Simulation summary

Al on the Ru sublattice at the Σ9 (221)[1-10] symmetric tilt GB of CsCl-ordered RuAl, 0.80 nm² per antisite atom; PBEsol (remark: not checked against measurements); lowest segregation energy, referenced to a substitutional site in bulk RuAl (negative values favour segregation): -0.78 eV